CsBeNbO4 (space group P21) | DFT (r2SCAN) | crystal density 4.31 g/cm³ | cohesive energy Ec 5.92 eV per atom
Zr5AlC3H (space group P3m1) | DFT (r2SCAN) | crystal density 5.80 g/cm³ | energy relative to the most stable decomposition products 41 meV/atom | cohesive energy Ec 6.55 eV per atom | density of states at the Fermi energy 0.41 per eV per atom